We ran r2SCAN on Ca3RhC4 in C2/m and found that its energy width of the hyperbolic regime is 0.00 eV, its C*ab is 3, its L* value is 60, its color coordinate a* is -3, its b* (yellowness/blueness) is -2 and its minimum plasma energy over polarizations is 2.27 eV.
We ran r2SCAN on AgZn2InS4 in I-4, No. 82 and found that its E_form is -0.77 eV atom⁻¹.